First-principles data

Crystal & Space group & Case & Functional & Remark & Result \\
\hline
bare TiSi2 (001) substrate (C54 phase) & - & C atom (bonded to H, N and 2 C; one of 2 alike) of intact adsorbed SiH3(NiPr2), surface coverage 0.64 nm⁻² & r²SCAN ΔSCF on r²SCAN+rVV10 geometries & not checked against measurements; the thin slab distorts; the surface is metastable, as it has a lower form; a bond of the surface opens; the hole is probably overscreened in this small cell; a charge-transfer final state, so the main line may lie higher & core-level C 1s binding-energy shift (relative to C bonded to H, N and 2 C in gaseous SiH3(NiPr2), after adding the adsorbate-free surface's work function) -1.45 eV; final-state (screening) part of the C 1s shift (relative to C bonded to H, N and 2 C in gaseous SiH3(NiPr2), after adding the adsorbate-free surface's work function) -1.46 eV \\
GaN, layered hexagonal, buckling suppressed by constraint, cation-site dopants Be (8.33%) and Hf (8.33%) & - & zero stress, one Ga40Be4Hf4N48 special quasirandom structure (SQS) & r²SCAN+rVV10 & not checked against measurements & ΔE relative to wurtzite 365.7 meV per formula unit \\
oxygen vacancy with F added, close to the interface between Al2O3 and Ga-terminated GaAs(001) & - & 0.1 Å into the amorphous Al2O3 from interface 1, the upper cation-terminated (001) face of GaAs against Al2O3 & DFT-HSE06 & one site in one model; one charge is only metastable; this method missed its lab check & ε(+1/0) − E_VBM, GaAs 1.85 eV \\
BN & F-43m & vacancy on B's site, charge -3 & r²SCAN + T-matrix & not checked against measurements; the defect's scattering is probably a little low; a charged defect's resonance can depend on the cell's size; a lower structure may have been missed; this charge state may not be the stable one & lowest resonance frequency in phonon scattering from the phase shifts, including broad resonances 19 THz \\